Simulation summary

r2SCAN+U run on Ni2O3 (R-3, no. 148) finished: highest magnetic moment on any atom = 1.55 μ_B, magnetic polarization J = 0.51 T, energy by which FM order is favored over the best competing order = 4 meV per magnetic atom
r2SCAN+rVV10 run on Ac2BiAs (R-3m) finished: density ρ = 8.39 g cm⁻³, energy above the convex hull of competing phases = 24 meV per atom, cohesive energy = 4.83 eV per atom, density of states at the Fermi level = 0.04 per eV per atom